Crystal & Symmetry & Case & Theory & Adsorption energy of whole N2 in RPBE [eV] \\
\hline
HoRhSb & Pnma, orthorhombic & (201) face & RPBE & -0.71 \\
GeMoZr & Pnma, orthorhombic & (210) face & RPBE & -1.23 \\
Ge₄ScTh & Amm2, orthorhombic & (001) face & RPBE & -0.37 \\
Y2NiGaGe5 & Amm2 & (113) surface & RPBE & -0.43 \\
Ni₇PdSi₈ & P1̄, triclinic & (1̄11) face & RPBE & -0.20 \\
Co₄MgTi₃ & R3̄m, rhombohedral & (0001) face & RPBE & -0.91 \\
IrRu & P6̄m2, hexagonal & (0001) face & RPBE & -0.38 \\
Ni₅Si₃Y & Pnma, orthorhombic & (010) face & RPBE & -0.29 \\
β-MoB & Cmcm & (111) surface & RPBE & -0.39 \\
SrZn & Pnma, orthorhombic & (101) face & RPBE & -0.11 \\
GaSiTi & Cmcm, orthorhombic & (010) face & RPBE & -0.51 \\
YNi6Si4 & P-6m2 & (20-21) surface & RPBE & -0.20 \\
β-Mn-type Al₂CMo₃ & - & (110) face & RPBE & -0.68 \\
Hf3FeN & Cmcm & (130) surface & RPBE & -2.41 \\
Ge₈V₁₁ & Pnma, orthorhombic & (100) face & RPBE & -0.96 \\
Th5PSe4 & C2/m & (101) surface & RPBE & -0.40 \\